Computed values

crystal	case	theory	result
H-terminated Si(100)-(2×1) (initially one H per dimer atom) with 6.8 H atoms per nm² replaced by F	recoil ejection of SiF from the surface, single 8.461 eV recoil event, entire SiF fragment knocked perpendicularly away from the surface, initially held by 3 Si–Si bonds with its Si atom 1.51 Å lower than the highest atom, lateral cell area 1.18 nm², 0 K	r2SCAN molecular dynamics	SiF kinetic energy perpendicular to the surface at 9.01 fs 7.47 eV; SiF kinetic energy perpendicular to the surface at 18.86 fs 5.33 eV; SiF kinetic energy perpendicular to the surface at 30.74 fs 3.39 eV; SiF kinetic energy perpendicular to the surface at 45.5 fs 2.54 eV; SiF kinetic energy perpendicular to the surface at 61.26 fs 2.04 eV; SiF kinetic energy perpendicular to the surface at 81.16 fs 1.48 eV
SiO2(101) (α-cristobalite) with a surface F density of 4.9 nm⁻²	recoil ejection of SiF from the surface, individual trajectory after a 24.24 eV surface-normal kick toward the vacuum on SiF as a whole, linked to the slab by 3 Si–O bonds, its Si located 1.45 Å below the uppermost atom, 1.63 nm² cell at 0 K	r2SCAN molecular dynamics	SiF kinetic energy perpendicular to the surface at 61 fs 3.47 eV; SiF kinetic energy perpendicular to the surface at 74.42 fs 2.95 eV; SiF kinetic energy perpendicular to the surface at 89.19 fs 2.65 eV